First-principles data

Q: What does a mean-field microkinetic model on r2SCAN+rVV10//rev-vdW-DF2 (worse than guessing on published processes) give for thermal ALD of Ni2Si on Ni-terminated δ-Ni2Si(100) (axes b < a < c) from Ni(CH2CHCH2)2, then SiH3CH3 (doses: 10 Pa for 2 s then 100 Pa for 10 s, with 5 s purges) (remark: this model missed its lab check; growth from the precursor alone may be false; the precursor already loosens a ligand as it lands; the model has no sink for the precursor's carbon, so any that stays limits growth; saturation is unsure, as dense layers rebuild the surface; unlimited, CVD-like growth from an endless supply of gas, off the film's composition, with solid C favoured; the amount may depend on the film's assumed reach)?
A: The net areal density of Ni atoms added per cycle at 200 °C is 42 atoms/nm², the net areal density of Si atoms added per cycle at 200 °C is 84 atoms/nm², the net areal density of Ni atoms added per cycle at 300 °C is 420 atoms/nm² and the net areal density of Si atoms added per cycle at 300 °C is 830 atoms/nm².

Q: What does a mean-field microkinetic model on rev-vdW-DF2 (worse than guessing on published processes) give for NiSi₂ growth on the Si-terminated NiSi₂(111) surface by thermal ALD with sequential pulses of the TMEDA adduct of NiCl₂ and then SiH₃N(CH₃)₂ (doses: 10 Pa for 2 s then 100 Pa for 10 s, with 5 s purges, tmeda: tetramethylethylenediamine) (remark: this model missed its lab check; growth from the precursor alone may be false; the model has no sink for the precursor's carbon, so any that stays limits growth; some by-products' volatility is assumed; saturation is unsure, as dense layers rebuild the surface; self-limited growth, off the film's composition)?
A: The net areal density of Ni atoms added per cycle at 100 °C is 0.59 atoms/nm² and the net areal density of Si atoms added per cycle at 100 °C is 0.61 atoms/nm².

Q: What does a mean-field microkinetic model on rev-vdW-DF2 (worse than guessing on published processes) give for thermal ALD of NiSi on Ni/Si-terminated NiSi(111) from Ni(dmap)2, then SiH2I2 (doses: 10 Pa for 2 s then 100 Pa for 10 s, with 5 s purges, dmap: 1-dimethylamino-2-propoxide) (remark: this model missed its lab check; the precursor already loosens a ligand as it lands; the model has no sink for the precursor's carbon, so any that stays limits growth; some by-products' volatility is assumed; saturation is unsure, as dense layers rebuild the surface; self-limited growth, off the film's composition, with solid SiO2 favoured)?
A: The net areal density of Ni atoms added per cycle at 400 °C is 0.18 atoms/nm² and the net areal density of Si atoms added per cycle at 400 °C is 0.37 atoms/nm².